Computed values

Compound & Symmetry & System & Functional & Remark & Result \\
\hline
outward diffusion of N at the Si-terminated C54-TiSi2(111) surface & - & axes a < b < c, the most weakly bound atom of an adsorbed layer of 4.4 N atoms/nm² (3 per cell), with the others left on the surface, from its most stable site 2.15 to 4.3 Å deep to that up to 2.15 Å deep & RPBE on rescaled rev-vdW-DF2 geometries & not checked against measurements; the clean surface is partly reconstructed; a lower route may have been missed; not the effective barrier, as the route passes a lower minimum that would trap the atom & energy of the saddle point relative to the starting site (without zero-point energy) 0.56 eV \\
a-Ga$_2$O$_3$ & - & O atom (neighbours Ga at 1.87 Å (which has 4 O), Ga at 1.91 Å (4 O), Ga at 1.92 Å (3 O); 3.22 Å from the defect) at an O vacancy (charge 0; the missing O was bonded to 3 Ga; nearest metals Ga at 1.4 Å, Ga at 1.7 Å, Ga at 2.5 Å, Ga at 3.3 Å and Ga at 3.4 Å) & LAK ΔSCF on r²SCAN geometries & not checked against measurements; a learned potential made the glass & core-level O 1s binding-energy shift (relative to its element's mean in the defect-free film) 0.15 eV \\
Pca2₁ Hf$_{0.25}$Zr$_{0.75}$O$_2$ with 3.12% Ca on cation sites, compensated by vacancies on 1.56% of O sites & - & no applied stress, Zr$_{24}$Hf$_7$CaO$_{63}$ quasirandom supercell (one configuration), homogeneous reversal via polar-spacer layer interchange & r²SCAN+rVV10 & this method missed its lab check; real films switch at far lower fields & intrinsic coercive field from the path's steepest slope (forward) 8.9 MV/cm; intrinsic coercive field from the path's steepest slope (backward) 8.9 MV/cm \\
an extra Ti atom in hydrogenated amorphous silicon nitride (SiN:H) with 20% H & - & mean over cells' lowest sites & DD-PBE0 on r²SCAN geometries & not checked against measurements; the glass is a bond-switching model; this method may prefer other sites & transition level above valence band (+1/0) 3.42 eV \\
4H-SiC & P63mc & vanadium (V, which isn't a vacancy) on Si's site next to interstitial C, 4H polytype, charge +3, Cs symmetry & r²SCAN & - & mean distance from C to 2 C neighbours (for the defect's C) 1.411 Å; net spin moment 0 μB \\
orthorhombic NiGe (nickel monogermanide) & Pnma & isostructural with MnP, axes chosen so that b < a < c, pulled parallel to [001], only the axial stress nonzero & GGA-PBEsol & - & true tensile stress (at 10% tensile strain) 8.07 GPa; true tensile stress (at 10.6% tensile strain) 7.93 GPa; true tensile stress (at 11.2% tensile strain) 1.66 GPa; true tensile stress (at 12.5% tensile strain) 2.38 GPa \\
Si vacancy with added 3 H near the interface of SiO2 on the polar faces of 4H-SiC & - & interface 1 (SiO$_2$ on the silicon face, (0001), of 4H-SiC), 0.7 Å into the 4H-SiC & TASK & one site in one model; the same calculation in HSE06 missed its lab check & transition level above valence band of 4H-SiC (0/-1) 1.25 eV \\
bilayer of WSiGeN4 (N-Si-N-W-N-Ge-N from the bottom) on WSi2N4 in AbBcBbA AbBcBbA stacking & - & stacking listed bottom to top, anions in uppercase, layers strained to a common in-plane lattice constant & rev-vdW-DF2 & not checked against measurements & energy relative to AbBcBbA BcCaCcB stacking 60.41 meV per unit cell; interlayer spacing between the facing atomic planes 3.497 Å; electrostatic potential step (vacuum above minus below) -545.0 mV \\
breaking of the Si-O bond in a cluster model of SiO$_2$, Si(OH)$_2$F-OSi(OH)$_3$, on reaction with H$_3$PO$_4$ in the aqueous phase & - & with 2 extra explicit water molecules and 1 M etchant, via an associative route & ωB97M-V/SMD//B3LYP-D4 & this method missed its lab check & Gibbs energy barrier at 25 °C (largest rise from the reactants or any minimum reached first) 50.3 kJ/mol; log10 of the Eyring rate per bond in s⁻¹ (25 °C, 1 mol/L of etchant) 4.0; log10 of the second-order Eyring rate constant per bond in L mol⁻¹ s⁻¹ (25 °C, dilute limit) 4.2 \\
polar orthorhombic (Pca21) Hf0.5Zr0.5O2 with Ti on 12.5% of the cation sites & - & (111) film at -2% biaxial strain, one quasi-random Hf14Zr14Ti4O64 cell, single domain, axis 1 the long one and 3 along the polarization as counted from fluorite & LDA & not checked against measurements & piezoelectric constant e33 -2.12 C/m²; piezoelectric constant e31 -1.29 C/m²; piezoelectric constant e32 -1.85 C/m²; piezoelectric constant e15 -0.21 C/m²; piezoelectric constant e24 0.91 C/m² \\
HfO$_2$ with the monoclinic P21/c structure and dual cation substitution by Sc (12.5%) and W (6.25%) & - & 0 GPa, Hf$_{26}$Sc$_4$W$_2$O$_{64}$ quasirandom supercell, single configuration & GGA-PBEsol & not checked against measurements & energy relative to the polar Pca21 phase -68.8 meV per formula unit \\
α-cristobalite SiO$_2$(101) with a single-silanol density of 4.9 nm⁻² & - & band of the Si-O stretch of O bonded to Hf and Si (mixed with the Hf-O stretch of O bonded to Hf and Si; one mode per cell) at the reacting site before the step Hf-O-H* + InMe3 → Hf-O-InMe2* + CH4 (earlier: HfCl4 binds at O-H and loses Cl as HCl, then H2O replaces the grafted group's Cl with OH, releasing HCl (three times)), lateral cell size 1.6 nm² & GGA-PBEsol & such values missed their lab check in r2SCAN+rVV10 & harmonic wavenumber 1036 cm-1 \\
gas-phase dissociative electron attachment e⁻ + VCp(OH) → V(OH) + Cp⁻ & - & - & PBE0-D3(BJ)//ωB97X-D3(BJ) & not checked against measurements & thermochemical threshold energy at 0 K 2.75 eV \\
Cl$_2$ on an otherwise clean Pt(111) surface & - & coverage 0.94 per nm², reacted: split into 2 × Cl (on Pt), 1 Cl-Cl bond opened & vdW-DF2 & the same calculation in r2SCAN+rVV10 missed its lab check & reactive adsorption energy from the gas (negative if exothermic) -2.41 eV \\
zinc-blende Si$_{0.5}$Ge$_{0.5}$ & F$\bar{4}$3m & technetium substitutional on silicon (Tc$_\text{Si}$), an ordered alloy, charge 0, spin 1/2, about D2d symmetry, nucleus: Tc with 4 Ge at 2.42 to 2.43 Å, part of the defect and with the most spin & DD-PBE0 on HSE06 geometries & - & net spin on the atom (in its Voronoi cell) 0.948 electrons \\
non-crystalline In-Zn oxide of metal composition In:Zn = 2:1 & - & O atom (bonded to 4 In at 2.10 to 2.27 Å), melt-quench model no. 6, without defects & LAK on r²SCAN geometries & such values missed their lab check; a learned potential made the glass & quadrupole coupling C_Q of ¹⁷O -1.78 MHz \\
a single Zn adatom on bare wurtzite ZnO(10-10) & - & - & GGA-PBEsol & the same calculation in r2SCAN+rVV10 missed its lab check on barriers & hopping diffusion barrier in the easiest direction 0.303 eV; hopping diffusion barrier in the second easiest direction 0.485 eV \\
substitutional Mg on Ru sites at the Σ3 (111)[1$\bar{1}$0] STGB in CsCl-structured RuAl & - & 3.24 solute atoms/nm² & r²SCAN + Landauer transport & this method missed its lab check on pure metals' clean boundaries; may not be converged & specific resistance added to the clean boundary's 0.59 fΩ m²; specific resistance 2.10 fΩ m²; mean electron reflection probability 74.4 %; Landauer conductance per area 0.3550 ×10¹⁵ S/m² \\
amorphous InGaZnO$_4$ surface with 6.9 OH groups per nm² & - & gain peak (mostly the antisymmetric deformation of CH3 bonded to Si) in the infrared difference spectrum (after less before, reacting groups only, field normal to the surface, 20 cm-1 line width) of the step O-H* + SiMe3(NMe2) → O-SiMe3* + HNMe2, lateral cell size 1.2 nm² & r²SCAN+rVV10 & such values missed their lab check in r2SCAN+rVV10; one small patch, and a learned potential made the glass; the product may have lower forms & harmonic wavenumber 1448 cm-1 \\
tetragonal ordered In$_{0.5}$Al$_{0.5}$P & P$\bar{4}$m2 & interstitial chromium (Cr$_\text{i}$) & DD-RSH-CAM & a lower state may be missing; this method missed its lab check on levels & emission width at 300 K (electron capture at charge +2) 0.25 eV \\
one N atom on free-standing bicrystalline graphene with a 21.8° misorientation (pentagon-heptagon tilt boundary) & - & at the saddle point for passage through the sheet & r²SCAN+rVV10 & bonds of the sheet break open & net spin moment 1 μB \\
fragmentation of adsorbed Hf(N(CH$_3$)$_2$)3 into surface-bound Hf(N(CH$_3$)$_2$)2 and N(CH$_3$)$_2$ species on the (100) face of HfN terminated by hafnium and nitrogen & - & - & rev-vdW-DF2 & - & Hf-N distance in the transition state (breaking bond) 3.33 Å; magnitude of the transition state's imaginary frequency (rigid slab) 137 cm-1; net Bader charge on the adsorbate in the transition state -0.69 e; zero-point correction to the forward barrier -0.02 eV \\
beta-trisilicon tetranitride & - & complex formed by an aluminum substitutional on silicon and a hafnium substitutional on silicon (Al$_\text{Si}$–Hf$_\text{Si}$), charge 0, spin 1/2, about Cs symmetry, nucleus: Si with 4 N at 1.69 to 1.76 Å, 3.63 Å from the atom with the most spin, mean of 2 alike & PBEsol on HSE06 geometries & the isotropic part lacks core polarization & isotropic ²⁹Si hyperfine coupling a 3.55 MHz; axial ²⁹Si hyperfine coupling b (A∥ = a + 2b) -0.24 MHz \\
rhombohedral LiTaO$_3$ (lithium metatantalate) & R3c & LiNbO$_3$ prototype, isotropic in-plane tensile strain in (11$\bar{2}$0), out-of-plane dimension relaxed & r²SCAN & past the first instability in r2SCAN & stiffness of the softest long-wavelength acoustic wave (at 8% biaxial strain) -15.0 GPa; stiffness of the softest long-wavelength acoustic wave (at 12% biaxial strain) -49.4 GPa \\